DFT results

With PBE+D3(BJ), we obtain for the point defect Bi(Se) in 2H-WSe2 in P63/mmc (sublattice concentration 1/16) a substitution energy of 2.42 eV.
Experiment gives Te (P3121) a = 4.45, c = 5.91 Å (hexagonal (trigonal symmetry)). With GGA-PBEsol, we obtain for trigonal Te a lattice constant a of 4.317 Å and a lattice constant c of 5.956 Å.
With GGA-PBE, we obtain for HFeSe2 in Pnnm a lattice constant a of 5.283 Å, a lattice constant b of 5.913 Å, a lattice constant c of 3.678 Å, a density of 6.208 g/cm³, a mean distance to the nearest neighbour of 1.889 Å and a shortest distance between two atoms of 1.716 Å.
Calculations on the point defect Ga(Hg) in HgZnSe2 in R3m (14.3% gallium-substituted, -1% equibiaxial strain in (0001) ∥ cubic {111}) with GGA-PBEsol yield a lattice constant a of 4.108 Å, a lattice constant c of 20.65 Å, a mean distance from the doped site to its 4 nearest neighbours of 2.438 Å and a change in volume per atom of -0.331 %.
With LDA, we obtain for a film with its surfaces parallel to the (100) planes of TiSi (~7 Å thick) a density of states within about 0.2 eV of the Fermi level of 0.740 states/eV per atom.
Calculations on a film with its surfaces parallel to the (001) planes of TiSi2 (~7 Å thick) with GGA-PBE yield a density of states within about 0.2 eV of the Fermi level of 0.455 states/eV per atom.
Calculations on HfZrNb2O8 in I-42m with GGA-PBEsol yield a density of 7.612 g/cm³, a mean distance to the nearest neighbour of 2.048 Å, a lattice constant a of 5.021 Å, a lattice constant c of 10.10 Å, a mean distance from Hf to its 4 nearest neighbours of 2.051 Å and a mean distance from Zr to its 4 nearest neighbours of 2.082 Å.
Calculations on the (1 0 0) RbAuS surface in Cmcm (13.2 Å slab) with GGA-PBEsol yield an ionization energy of 4.31 eV.
Calculations on the (010) surface of TaNbO5 in P21/m (9.6 Å film) with LDA yield an ionization energy of 6.31 eV.
Calculations on a 2D form of ZrTiS6 with r2SCAN+D3(BJ)-ATM yield a hole mass (harmonic mean over directions) of 0.497 m_e and an energy of mixing from TiS3 and ZrS3 as such sheets of 17.25 meV/atom.
With rev-vdW-DF2, we obtain for the point defect Ge(Al) in B2 RuAl (sublattice concentration 1/16) a density of states within about 0.4 eV of the Fermi level of 0.699 states/eV per atom.
Calculations on the (1 1 0) HfTi2N3 surface in I4/mmm (4.3 Å slab) with WC yield a density of states within about 0.2 eV of the Fermi level of 0.385 states/eV per atom.
Calculations on the (1 1 0) BeCo2Si surface in Fm-3m (7.5 Å slab) with GGA-PBEsol yield a surface energy of 2.67 J/m².
Calculations on the point defect Ga(Hg) in Cd3HgS2Se2 in Pm (sublattice concentration 1/4) with GGA-PBE yield a lattice constant a of 7.002 Å, a lattice constant b of 4.314 Å, a lattice constant c of 7.424 Å, a mean distance from the doped site to its 4 nearest neighbours of 2.403 Å and a change in volume per atom of -0.512 %.
Calculations on the point defect Sn(Mn) in β-MnO2 in P42/mnm (sublattice concentration 1/8) with GGA-PBEsol yield a density of states within about 0.4 eV of the Fermi level of 0.201 states/eV per atom, a spin polarisation near the Fermi level of 7.10 %, a net spin moment of the cell of 2.885 μB and a largest spin moment on one atom of 2.228 μB.
With GGA-PBE, we obtain for the (1 1 0) rock-salt LiCl surface in Fm-3m (5.4 Å slab) (remark: doubtful: it includes the strain energy of another functional's geometry) a surface energy of 0.36 J/m².